Formula; Symmetry; Case; Method; G [GPa]; Young's modulus [GPa]; experiment
Th3Bi2N2; C2/m, No. 12; -; r²SCAN; 43; 109; -
NdZnAsO; P4/nmm, No. 129; -; r²SCAN; 41; 104; -
MgO; Fm-3m, No. 225; -; r²SCAN; 135; 319; shear modulus = 130.3 GPa (cubic), Young's modulus = 332 GPa (298 K, Irtran 5)
WC-type VN; P-6m2; -; r²SCAN; 279; 664; "VN (Fm-3m): shear modulus = 159 GPa (isotropic average); VN (cubic, Fm-3m): Young's modulus = 380 GPa (298 K)"
LiV2N3; C2/m; -; r²SCAN; 183; 437; -
SrPb2SnTe4; P4/mmm; -; r²SCAN; 24; 60; -
RbZr5Te8; C2/m, No. 12; -; r²SCAN+rVV10; 25; 62; -
Au8Cd; I4/mmm, No. 139; -; r²SCAN; 19; 53; -
NaLaO2; I41/amd; -; r²SCAN; 36; 94; -
CaZn2; P6_3/mmc, No. 194; -; GGA-PBEsol; 35; 87; -
BaV3O8; Cm, No. 8; -; r²SCAN; 33; 90; -
Sr3Cu2O5; Immm, No. 71; no spin; r²SCAN; 64; 162; -